Computed values

Crystal & Symmetry & System & Functional & Remark & net spin within the atom's Voronoi cell [electrons] \\
\hline
4H-SiC & - & Cr incorporated on the Si sublattice (Cr$_{Si}$), 4H polytype, charge -1, spin 3/2, on the quasi-cubic site of Si, about Cs symmetry, nucleus: Si with 4 C at 1.86 to 1.90 Å, 3.05 Å from the atom with the most spin, mean of 2 alike & PBEsol on HSE06 geometries & - & 0.009 \\
beta-Si$_3$N$_4$ & - & Ta in an interstitial position (Ta$_{i}$), charge +3, spin 1, about S6 symmetry, nucleus: Si with 4 N at 1.72 to 1.75 Å, 4.55 Å from the atom with the most spin, mean of 6 alike & r²SCAN on HSE06 geometries & - & 0.002 \\
diamond cubic Si & Fd-3m & W on Si's site, charge 0, spin 1, about Td symmetry, nucleus: Si with 4 Si at 2.36 Å, 3.88 Å from the atom with the most spin, mean of 12 alike & r²SCAN on HSE06 geometries & - & 0.021 \\
α-quartz SiO$_2$ & P3$_2$21, No. 154 & P–As complex (P$_{Si}$–As$_{Si}$), charge +1, spin 1/2, about C1 symmetry, nucleus: P with 4 O at 1.52 to 1.54 Å, part of the defect, 3.14 Å from the atom with the most spin & PBEsol on HSE06 geometries & this charge is never the stable one & 0.010 \\
monoclinic HfO$_2$ & - & F–F complex (F$_{i}$–F$_{O}$), charge -1, spin 1/2, on the O site with 3 Hf at a mean 2.08 Å, about C1 symmetry, nucleus: Hf with 7 O at 2.04 to 2.21 Å, 4.06 Å from the atom with the most spin & DD-PBE0 on HSE06 geometries & - & 0.019 \\
sinoite (Si$_2$N$_2$O) & - & vacancy–F complex (Va$_{N}$–F$_{O}$), charge +1, spin 1/2, about C1 symmetry, nucleus: Si with 1 O at 1.61 Å and 2 N at 1.70 to 1.73 Å, with the most spin & r²SCAN on HSE06 geometries & this charge is never the stable one & 0.246 \\
monoclinic ZrO2 & P21/c & C on O's site, charge +2, spin 1, on the O site with 3 Zr at a mean 2.09 Å, about C1 symmetry, nucleus: C with 1 O at 1.32 Å and 3 Zr at 2.37 to 2.44 Å, part of the defect and with the most spin & r²SCAN on HSE06 geometries & this charge is never the stable one; the ground state is unsure & 1.192 \\
indium gallium zinc oxide InGaZnO$_4$ & P2/m, No. 10 & Sn–N complex (Sn$_{Ga}$–N$_{O}$), Ga and Zn ordered in rows, charge +1, spin 1/2, on the O site with 2 Ga and 2 Zn at a mean 2.03 Å, about C1 symmetry, nucleus: Zn with 4 O at 1.93 to 2.04 Å, 2.52 Å from the atom with the most spin & PBEsol on HSE06 geometries & - & 0.030 \\
zinc-blende SiGe & F-43m & N on Si's site, an ordered alloy, charge 0, spin 1/2, about Td symmetry, nucleus: Si with 4 Ge at 2.40 to 2.42 Å, 6.2 Å from the atom with the most spin, mean of 12 alike & r²SCAN on HSE06 geometries & - & 0.009 \\
HfZrO4 & Pc & vacancy of O next to a vacancy of Zr, polar orthorhombic phase, Hf and Zr in alternate (001) planes, charge -1, spin 1/2, on the O site with 1 Hf and 2 Zr at a mean 2.11 Å, about C1 symmetry, nucleus: Hf with 7 O at 2.09 to 2.23 Å, 2.09 Å from the atom with the most spin & DD-PBE0 on HSE06 geometries & this charge is never the stable one & -0.006 \\
hexagonal La$_2$O$_3$ & P-3m1, No. 164 & H–H complex (H$_{i}$–H$_{i}$), charge -1, spin 1/2, about C2 symmetry, nucleus: La with 7 O at 2.35 to 2.76 Å, 4.81 Å from the atom with the most spin, mean of 2 alike & PBEsol on HSE06 geometries & this charge is never the stable one & 0.005 \\